Simulation summary

[r²SCAN+rVV10] InGaS3 (C2/m), (100) surface, 8.0 Å film: ionization energy = 7.08 eV
[vdW-DF-C09] As₃Sb₃Se₄Te₅, nanosheet (remark: doubtful): ionization energy = 4.74 eV
[HSE06@PBE] Ba₂SnO₄(001) surface (I4/mmm), 13.4 Å film: ionization energy = 4.95 eV
[PBE+D3(BJ)] 2H-SnS2 (P-3m1), sheet, 4 layers: ionization energy = 6.62 eV; vs experiment: SnS2 (P-3m1): ionisation energy = 6.44 eV (single crystal, 300 K, slight surface contamination, possible band bending, XPS)
[LDA] BiSbSe2Te (R3m), sheet, 3 layers: ionization energy = 5.51 eV
[HSE06] SnO (Pmn2₁), nanosheet, 2 layers: ionization energy = 5.69 eV; vs experiment: SnO (P4/nmm): ionisation energy = 4.65 eV (film, p-type, measured in air, photoelectron spectroscopy in air)
[PBE+D3(BJ)+SOC] Cd₂AsI (P3m1), nanosheet, 2 layers (remark: doubtful): ionization energy = 3.96 eV
[r2SCAN] rock-salt LiCl(110) surface (Fm3̄m), 19.7 Å film: ionization energy = 7.03 eV